[r2SCAN] Ba4Hg5O8I2 in P-1: formation energy = -1.55 eV/atom
[r²SCAN+rVV10] Cs2Sb in I4/m: formation energy = -0.52 eV/atom
[r²SCAN+rVV10] CoSCl in P63mc: formation energy = -0.71 eV/atom
[r²SCAN+U] CuTiCl2F4 in I-4m2: formation energy = -2.42 eV/atom
[r²SCAN+rVV10] Mn2Se4Sn in Cmmm: formation energy = -0.71 eV/atom
[r²SCAN+rVV10] Cs3LuI6 in C2: formation energy = -1.64 eV/atom
[r2SCAN] TaVN in P3m1: formation energy = -0.94 eV/atom
[PBE] Be15Li2Rh2 in P-6m2: formation energy = -0.24 eV/atom
[PBEsol] gudmundite (FeSSb): formation energy = -0.49 eV/atom
[r2SCAN] LiNi2Sb2Ta in R3m: formation energy = -0.46 eV/atom
[r²SCAN+U] Ba2CoO6Ta in R3m: formation energy = -2.84 eV/atom
[PBE] BIrP4Si3 in P1: formation energy = -0.34 eV/atom
[HSEsol] As2Cs2Mg in Cmcm: formation energy = -0.49 eV/atom
[r2SCAN] Ru2Si2Sm in I4/mmm: formation energy = -0.97 eV/atom
[r2SCAN] Cs2N2SZn3 in C2: formation energy = -0.37 eV/atom
[r²SCAN0] orthorhombic BF4Na: formation energy = -3.27 eV/atom; vs measured: formation enthalpy = -1774 kJ/mol, or -3.064 eV/atom (single crystal, 298 K)
[r²SCAN+D4] BrSe2 in Cm: formation energy = 0.04 eV/atom
[r²SCAN+U] KNiO5Sm2 in Pnma: formation energy = -2.65 eV/atom
[r2SCAN] INa2Ni2O4 in P2/m: formation energy = -1.27 eV/atom
[r2SCAN] LuO2Tl in R-3m: formation energy = -2.56 eV/atom
[r2SCAN] Ca2CoGe4Ni in P2_1/m: formation energy = -0.49 eV/atom
[r2SCAN] Ca3Fe2O5Cl2 in I4/mmm: formation energy = -2.49 eV/atom
[r²SCAN+rVV10] CeCl6Rb2 in P-3m1: formation energy = -2.37 eV/atom
[r²SCAN+U] Co4F11 in P1: formation energy = -2.13 eV/atom